Sn-doped In2O3 (Ia-3, 9.5×10²⁰ cm⁻³, 3.12% of In sites substituted), periodic array of neutral dopants, site beside 6 O, at the undoped r2SCAN lattice, site symmetry -3 by r2SCAN (remark: not checked against measurements; another form is close in energy, and other methods may prefer it) => mean bond distance between the tin atom and its first neighbours 2.096 angstrom, Sn off-center displacement 0.00 angstrom, average distance from the original host atom to its nearest neighbors before substitution 2.183 angstrom, mean linear strain ε_lin if the fixed-cell constraint were released 0.103 %, fractional lattice constant change divided by dopant number density 1.08 Å³, computed bandgap shift caused solely by the dopants' lattice strain -0.018 eV
3C-SiC (F-43m) with Sn on 1.56% of the C sites (7.6×10²⁰ cm⁻³), periodic array of neutral dopants, at the undoped r2SCAN lattice, site symmetry -43m by r2SCAN (remark: not checked against measurements) => mean bond distance between the tin atom and its first neighbours 2.270 angstrom, Sn off-center displacement 0.00 angstrom, average distance from the original host atom to its nearest neighbors before substitution 1.887 angstrom
3.0×10²¹ cm⁻³ Sn-doped SiC (polytype 4H, P63mc, C-site dopant fraction 6.25%), periodic array of neutral dopants, site beside 4 Si (hexagonal), at the undoped r2SCAN lattice, site symmetry 3m by r2SCAN (remark: not checked against measurements; another form is close in energy, and other methods may prefer it) => mean bond distance between the tin atom and its first neighbours 2.344 angstrom, distance from Sn to its closest neighboring atom 2.296 angstrom, longest first-neighbour distance around the tin atom 2.360 angstrom, Sn off-center displacement 0.03 angstrom, average distance from the original host atom to its nearest neighbors before substitution 1.886 angstrom, mean linear strain ε_lin if the fixed-cell constraint were released 2.273 %
heavily tin-doped 3C-SiC (F-43m) with 1.56% silicon-site substitution (7.6×10²⁰ cm⁻³), r2SCAN cell size and shape kept as before doping, periodically spaced neutral dopants, local point group -43m by r2SCAN (remark: not checked against measurements) => mean bond distance between the tin atom and its first neighbours 2.084 angstrom, Sn off-center displacement 0.00 angstrom, average distance from the original host atom to its nearest neighbors before substitution 1.887 angstrom
Sn-substituted R3m InGaZnO4 (In-site fraction 4%, dopant density 4.9×10²⁰ cm⁻³), crystal with Ga and Zn in separate layers, periodic array of neutral dopants, at the undoped r2SCAN lattice, site symmetry 3m by r2SCAN (remark: not checked against measurements) => mean bond distance between the tin atom and its first neighbours 2.100 angstrom, distance from Sn to its closest neighboring atom 2.097 angstrom, longest first-neighbour distance around the tin atom 2.103 angstrom, Sn off-center displacement 0.01 angstrom, average distance from the original host atom to its nearest neighbors before substitution 2.188 angstrom
F-43m SiGe containing 7.3×10²⁰ cm⁻³ of Sn_Ge defects (3.12% of Ge sites), ordered alloy, neutral dopants in a periodic supercell, undoped r2SCAN lattice parameters, -43m site symmetry by r2SCAN (remark: not checked against measurements) => mean bond distance between the tin atom and its first neighbours 2.532 angstrom, Sn off-center displacement 0.00 angstrom, average distance from the original host atom to its nearest neighbors before substitution 2.402 angstrom